Formula & Space group & System & Theory & Result \\
\hline
orthorhombic ordered Cs$_{0.75}$Na$_{0.25}$Te & #71 & - & PBEsol+D3(BJ) & atomic volume 44 Å3/atom \\
orthorhombic VPd$_{2}$ & #71 & (010) in-plane biaxial strain of -2% & rev-vdW-DF2 & computed bandgap 0.0 eV \\
monoclinic PtFe$_{4}$Ni$_{3}$ & #5 & - & DFT (PBEsol) & atomic volume 12 Å3/atom \\
NiO & I4/m & on the lattice of SnO & vdW-DF2 & magnetization M 0.7 μ_B/atom \\
beta-germanium nitride & #176 & (11-20) in-plane biaxial strain of +3% & DFT (PBEsol) & m$_{e}$* 0.23 m0 \\
monoclinic InGa$_{2}$S$_{4}$ & #6 & - & r2SCAN+D3(BJ) & computed bandgap 0.0 eV \\
cubic PuRh$_{3}$ & #221 & (110) in-plane biaxial strain of +2% & r2SCAN meta-GGA & DOS within ~0.2 eV of E$_{F}$ 2.598 states/eV per atom; mean carrier speed at the Fermi energy 1.635 10⁵ m/s; E(ε) − E(0) 12.64 meV per atom; half-trace of the in-plane stress tensor (compression negative) 6.279 GPa \\
cubic Mo$_{15}$Co & #221 & [111] axis strained uniaxially by +1.5% & EAM (force field) & atomic volume 16 Å3/atom \\